r²SCAN+rVV10 predicts that the (001) surface of Zn2SbN3 (C2/m) has a surface energy per unit area of 1.61 J m-2.

r2SCAN gives a (120)-oriented orthorhombic CZSiS surface a surface energy per unit area of 0.33 J m-2.

r2SCAN gives a (114)-oriented monoclinic Bi2 O5 Ti1 surface (P21) a surface energy per unit area of 0.68 J m-2.

r2SCAN predicts that a (010)-oriented orthorhombic zinc germanium dinitride surface (Pna21) has a surface energy per unit area of 1.87 J m-2.

r²SCAN+rVV10 predicts that the (100) surface of RaCO3 (Pnma) has a surface energy per unit area of 0.54 J m-2.

r²SCAN+rVV10 gives the (100) surface of Rh5Bi8 (P2/m) a surface energy per unit area of 0.36 J m-2.

r²SCAN+rVV10 predicts that a (423)-oriented triclinic In1 Li1 S5 Zn3 surface (P1) has a surface energy per unit area of 0.70 J m-2.

r2SCAN gives a (110)-oriented triclinic Ag3 Gd1 Ir3 Li1 O32 S8 surface (P-1) (remark: may be polar) a surface energy per unit area of 0.66 J m-2.

r2SCAN predicts that the (021) surface of Li2SnO3 (C2/m) has a surface energy per unit area of 1.04 J m-2.

r2SCAN gives a (102)-oriented tetragonal Li1 Se2 Tl1 surface (I-42d) a surface energy per unit area of 0.38 J m-2.

r2SCAN predicts that a (310)-oriented orthorhombic Al2 Ca1 N2 O1 surface (Cmc21) has a surface energy per unit area of 1.64 J m-2.

r2SCAN predicts that a (101)-oriented tetragonal Ca1 N4 Sr1 Ti1 Zr1 surface (P4mm) has a surface energy per unit area of 1.22 J m-2.

r2SCAN gives a (013)-oriented orthorhombic O6 Rb1 Ta1 Te1 surface (Imma) (remark: may be polar) a surface energy per unit area of 1.17 J m-2.

r2SCAN gives the (001) surface of YRu2Al2B (P4/mmm) a surface energy per unit area of 1.57 J m-2.

r2SCAN predicts that a (001)-oriented orthorhombic Cr1 Nb14 O15 surface (Pmmm) has a surface energy per unit area of 1.30 J m-2.

r2SCAN predicts that the (010) face of orthorhombic cuprous sulfide (Cu2S) (Cmcm) has a surface energy per unit area of 0.36 J m-2.